clean Ru(0001), reaction AlMe2* → AlMe* + Me* (further dissociation; following AlMe3 → AlMe2* + Me*; the grafted Al is bonded to three Ru of the surface), surface cell area 1.01 nm² | rev-vdW-DF2//r2SCAN+rVV10 (remark: not checked against measurements; a ligand had already left the adsorbed group, unlike in the equation; other bonds change too; the starting fragment isn't quite the equation's; the surface rearranged as it relaxed) | reaction energy: 0.51 eV
(2×1)-O/Mo(110) with 1/2 ML of O at 3-fold sites, reaction Si2Cl6 → SiCl3* + SiCl3* (dissociative adsorption; SiCl3 = trichlorosilyl), surface cell area 1.12 nm² | rev-vdW-DF2//r2SCAN+rVV10 (remark: not checked against measurements) | reaction energy (from the separated reactants to the product): -1.36 eV